First-principles data

HISS run on SiO2 on Si(001) under 1.5% biaxial tension, Si dangling bond (backed by three Si, a centre of the Pb family) near the interface, interface 1, 0.9 Å on the Si side, Fermi level at the Si valence-band top, referenced to H2 molecules (remark: one site in one model; not checked against measurements) finished: formation energy from the H-passivated site (charge +1) = 1.27 eV, formation energy from the H-passivated site (charge 0) = 1.25 eV, formation energy from the H-passivated site (charge -1) = 2.38 eV
HISS run on O dangling bond backed by one Al near the amorphous Al2O3/monolayer WSe2 interface, 1.2 Å into the amorphous Al2O3 from interface 2, Fermi level at the VBM of monolayer WSe2, against H2 molecules (remark: one site in one model; not converged with the cell's size; not checked against measurements) finished: formation energy from the H-passivated site (charge +1) = 3.72 eV
HSE06 run on N(Si)2(Al) dangling-bond defect near the interfaces of Si3N4 with the polar faces of Al0.25Ga0.75N, 1.1 Å into the amorphous Si3N4 from interface 1, the metal face, (0001), of Al0.25Ga0.75N against Si3N4, Fermi level at the VBM of Al0.25Ga0.75N, against H2 molecules (remark: one site in one model; the carrier is trapped on other atoms nearby; not checked against measurements) finished: formation energy from the H-passivated site (charge 0) = 2.11 eV
HISS run on a Si dangling bond (backed by two C and one N) near the interface of nitrided SiO2 on 4H-SiC(11-20), 0.7 Å into the 4H-SiC from interface 2, Fermi level at the VBM of 4H-SiC, against H2 molecules (remark: one site in one model; not checked against measurements) finished: formation energy from the H-passivated site (charge +1) = 0.06 eV, formation energy from the H-passivated site (charge 0) = 1.72 eV, formation energy from the H-passivated site (charge -1) = 4.95 eV
HISS run on Si₂Ge-back-bonded Ge dangling bond near the interface of SiO2 with strain-free Si0.25Ge0.75(001), 1.4 Å into the Si0.25Ge0.75 from interface 1, Fermi level at the VBM of Si0.25Ge0.75, against H2 molecules (remark: one site in one model; not checked against measurements) finished: formation energy from the H-passivated site (charge +1) = 0.84 eV, formation energy from the H-passivated site (charge 0) = 0.89 eV, formation energy from the H-passivated site (charge -1) = 1.67 eV
HISS run on a Si dangling bond (backed by three Si) near the interface of La-doped HfO2/SiO2 on Si(001), 0.7 Å into the Si from interface 1, the upper (001) face of Si against SiO2, Fermi level at the VBM of Si, against H2 molecules (remark: one site in one model; not checked against measurements) finished: formation energy from the H-passivated site (charge +1) = 1.01 eV, formation energy from the H-passivated site (charge 0) = 1.15 eV, formation energy from the H-passivated site (charge -1) = 2.37 eV
HISS run on near-interface Ge dangling bond (back bonds: 2 Ge, 1 O) in HfO2 on Ge(001), 0.3 Å into the Ge from interface 2, the lower (001) face of Ge against HfO2, Fermi level at the VBM of Ge, against H2 molecules (remark: one site in one model; not checked against measurements) finished: formation energy from the H-passivated site (charge +1) = 1.04 eV, formation energy from the H-passivated site (charge 0) = 0.90 eV, formation energy from the H-passivated site (charge -1) = 1.18 eV
HSE06 run on Si dangling bond with two Si and one O back bonds near the interface of Si(001) with an Al2O3/SiO2 stack, 0.5 Å into the Si from interface 4, the lower (001) face of Si against SiO2, Fermi level at the VBM of Si, against H2 molecules (remark: one site in one model; not checked against measurements) finished: formation energy from the H-passivated site (charge +1) = 0.84 eV, formation energy from the H-passivated site (charge 0) = 1.27 eV, formation energy from the H-passivated site (charge -1) = 2.56 eV
HISS run on an O dangling bond (backed by three Hf) near the interface of amorphous HfO2 on monolayer MoS2, 2.0 Å into the amorphous HfO2 from interface 1, Fermi level at the VBM of monolayer MoS2, against H2 molecules (remark: one site in one model; the carrier is trapped on other atoms nearby; not checked against measurements) finished: formation energy from the H-passivated site (charge 0) = 2.41 eV
HISS run on near-interface Si dangling bond (back bonds: 2 Si, 1 O) in HfO2 on Si(001), 0.6 Å into the Si from interface 2, the lower (001) face of Si against HfO2, Fermi level at the VBM of Si, against H2 molecules (remark: one site in one model; not checked against measurements) finished: formation energy from the H-passivated site (charge +1) = 0.92 eV, formation energy from the H-passivated site (charge 0) = 1.39 eV, formation energy from the H-passivated site (charge -1) = 2.72 eV
HISS run on As dangling bond (back-bonds to one As, one Ga and one In) near Al2O3 on In0.5Ga0.5As(001) with an As-terminated surface, 1.3 Å into the In0.5Ga0.5As from interface 2, the lower As-terminated (001) face of In0.5Ga0.5As against Al2O3, Fermi level at the VBM of In0.5Ga0.5As, against H2 molecules (remark: one site in one model; the defect moves or rebonds away from this site; not checked against measurements) finished: formation energy from the H-passivated site (charge +1) = 0.73 eV
HSE06+D3(BJ) run on O dangling bond (backed by three Hf) near the interface of amorphous HfO2 on monolayer WS2, 1.9 Å into the amorphous HfO2 from interface 1, Fermi level at the VBM of monolayer WS2, against H2 molecules (remark: one site in one model; not checked against measurements) finished: formation energy from the H-passivated site (charge 0) = 2.98 eV, formation energy from the H-passivated site (charge -1) = 2.35 eV
r2SCAN run on Ge dangling bond (O_3≡Ge•) near the nitrided GeO2/Ge(001) interface, in a-GeO2 5.1 Å from interface 1, Fermi energy at the Ge valence-band edge, against the isolated H2 molecule (remark: one site in one model; the defect moves or rebonds away from this site; not checked against measurements) finished: formation energy from the H-passivated site (charge +1) = 1.11 eV
r2SCAN run on a Ge dangling bond (backed by two Si and one Ge) near the interface of SiO2 on relaxed Si0.75Ge0.25(001), 0.9 Å into the Si0.75Ge0.25 from interface 1, Fermi level at the VBM of Si0.75Ge0.25, against H2 molecules (remark: one site in one model; not checked against measurements) finished: formation energy from the H-passivated site (charge 0) = 0.97 eV, formation energy from the H-passivated site (charge -1) = 1.23 eV
HISS run on Si4O5N2 on a Si(001) substrate, Si dangling bond (backed by three Si, a model of the Pb1 centre) near the interface, interface 2, 1.1 Å on the Si side, Fermi level at the Si valence-band top, referenced to H2 molecules (remark: one site in one model; not checked against measurements) finished: formation energy from the H-passivated site (charge +1) = 0.92 eV, formation energy from the H-passivated site (charge 0) = 1.14 eV, formation energy from the H-passivated site (charge -1) = 2.61 eV
HISS run on Si2N2O on a Si(001) substrate, Si dangling bond (backed by three Si, a centre of the Pb family) near the interface, interface 1, 0.9 Å on the Si side, Fermi level at the Si valence-band top, referenced to H2 molecules (remark: one site in one model; not checked against measurements) finished: formation energy from the H-passivated site (charge +1) = 0.86 eV, formation energy from the H-passivated site (charge 0) = 1.05 eV, formation energy from the H-passivated site (charge -1) = 2.45 eV